Simulation summary

HISS+SOC predicts that the (100) surface of Rb4KF5 (I4/mmm) (3.9 Å film) has an electron affinity of 0.63 eV. HSE06 gives BiSF (No. 186) a calculated smallest direct gap of 2.683 eV. r²SCAN+rVV10 predicts that a neutral H interstitial in intermetallic WPt6Ni (No. 123) (32-atom simulation cell) has a density of states within about 0.4 eV of the Fermi level of 0.738 states/eV per atom, a spin polarisation near the Fermi level of -27.79 %, a net spin moment of the cell of 5.293 μB and a largest spin moment on one atom of 0.981 μB. PBEsol+DMFT gives intermetallic Ni5AuCu2In4 (No. 156) a largest lasting moment of a d shell in the paramagnet of 0.186 μB and a largest instantaneous moment of a d shell of 0.985 μB. v2-sregTM gives the (110) surface of lanthanum palladium arsenide (La2PdAs) (No. 63) (film thickness 8.1 Å) a work function of 2.49 eV. mBEEF predicts that YHfGe (P4/nmm) has a density of states within about 0.4 eV of the Fermi level of 0.712 states/eV per atom. HSE06 gives Nb2Zr2CN (No. 99) a density of states within about 0.4 eV of the Fermi level of 0.446 states/eV per atom, a shear modulus (Hill average) of 97.53 GPa, a Young's modulus (Hill average) of 251.8 GPa, an elastic constant C11 of 366.1 GPa, an elastic constant C12 of 124.7 GPa and an elastic constant C13 of 128.2 GPa. optB88-vdW gives MnMgTeO6 (No. 149) (remark: not the ground state) a largest spin moment on one atom of 2.628 μB.